Computed values

r²SCAN gives La4Ti2Zn2Bi3AsO4 in Fmm2 (remark: doubtful: the cell and its end members may not have kept one structure) an enthalpy of mixing ΔH$_{mix}$ from the P$\bar{4}$m2 end members La$_{2}$TiZnAs$_{2}$O$_{2}$ and La$_{2}$TiZnBi$_{2}$O$_{2}$ of 8.041 meV per atom.